First-principles data

- BaCd2S3 (Immm): DFT-r2SCAN heat of formation -1.23 eV atom⁻¹
- magnesium hafnium arsenide MgHf3As4 (Pm-3m): MACE-MPA-0 (machine-learned potential) heat of formation -0.86 eV atom⁻¹
- indium gallium aluminum antimonide InGa2AlSb4 (I-4): DFT (LDA) heat of formation -0.12 eV atom⁻¹
- Ga6P4AsSb (P3m1): PET-OMAD-S (machine-learned potential) heat of formation -0.30 eV atom⁻¹